Calculated properties

Be4BPS4 (Pmn21, #31) was studied in r²SCAN, where its density equals 2.47 g cm⁻³, its E_hull (compound itself excluded from the hull) equals 76 meV/atom and its cohesive energy of the solid equals 4.66 eV/atom.
Within r²SCAN, K2Ca(SO4)2 (R-3m, #166) is found to have an atomic volume of 13.2 Å3/atom.
The (100) surface of Ag2MoO4 (Fd-3m) was studied in r²SCAN, where its surface formation energy equals 0.44 J m-2.
Within r²SCAN, Th3Te (P4/nmm) is found to have an atomic volume of 32.1 Å3/atom.
Within r²SCAN, ZnSiAs2 (P-4m2) is found to have a G of 48 GPa and an elastic modulus (E) of 119 GPa.
Within r2SCAN+rVV10, ThZrBi (1 1 1) (P4/nmm, #129) is found to have a work function of 3.65 eV.
BeGa2Se4 (I-4, #82) was studied in r2SCAN+rVV10, where its enthalpy of formation equals -0.77 eV/atom.
Within r²SCAN, Ca9As2Se6 (P-31m, #162) is found to have a magnetic moment of 0.00 μB/atom.